Computed values

1. dicobalt hexacarbonyl tert-butylacetylene adsorbed on hydroxylated monoclinic ZrO2(-111), with 4.5 bridging OH per nm², coverage 0.75 per nm², intact: r2SCAN+rVV10 (remark: not checked against measurements; at best metastable, as a reacted form is lower in r2SCAN+rVV10) adsorption energy, negative when adsorption is favourable -1.22 eV
2. EtSH adsorbed on bare β-Si3N4(0001), molecular adsorption, coverage 0.67 nm⁻²: RPA@PBEsol//r2SCAN+rVV10 (remark: not checked against measurements; the surface is metastable, as it has a lower form; at best metastable, as a reacted form is lower in r2SCAN+rVV10) adsorption energy, negative when adsorption is favourable -1.72 eV
3. AlMe2(OiPr) adsorbed on fluorinated monoclinic HfO2(-111), with 18.3 F per nm², molecular adsorption, coverage 0.76 nm⁻²: r2SCAN+rVV10 (remark: not checked against measurements; counts from the monomer, though the vapour can be largely dimers; the surface is metastable, as it has a lower form; a bond of the surface opens) adsorption energy, negative when adsorption is favourable -2.20 eV
4. InMe3 adsorbed on a free sheet of graphene, coverage 0.77 per nm², intact: r2SCAN+rVV10 (remark: not checked against measurements) adsorption energy, negative when adsorption is favourable -0.57 eV
5. ZrCl₄ precursor or reactant on a dried a-SiO₂ film surface with strained, exposed Si and 1.4 free OH/nm², molecular adsorption, coverage 0.69 nm⁻²: RPBE-D3//r2SCAN+rVV10 (remark: the same calculation in r2SCAN+rVV10 missed its lab check; one small patch, and a learned potential made the glass; the surface is metastable, as it has a lower form; at best metastable, as a reacted form is lower in r2SCAN+rVV10) adsorption energy, negative when adsorption is favourable -0.82 eV
6. HCl on Ru(0001) bearing a (2×2) quarter layer of O at hcp sites, molecular adsorption, coverage 0.99 nm⁻²: RPBE (remark: not checked against measurements; at best metastable, as a reacted form is lower in r2SCAN+rVV10) adsorption energy, negative when adsorption is favourable -0.08 eV
7. AlCl3 adsorbed on Si(111), with one CH3 on each top Si atom, coverage 0.87 per nm², intact: RPBE-D3//r2SCAN+rVV10 (remark: not checked against measurements; counts from the monomer, though the vapour can be largely dimers) adsorption energy, negative when adsorption is favourable -0.50 eV
8. N₂H₄ adsorbed on Mo(110) with a precoverage of 7.1 NH nm⁻², supercell area of 1.12 nm²: r2SCAN+rVV10//rev-vdW-DF2 (remark: the same calculation in rev-vdW-DF2 missed its lab check on clean surfaces; the layer has a lower arrangement that the search missed; the search may have missed a lower arrangement of the layer) surface binding energy of the adsorbate, E_b (negative if bound) -1.06 eV, change in adsorption energy relative to the clean surface (positive = weaker binding) 0.81 eV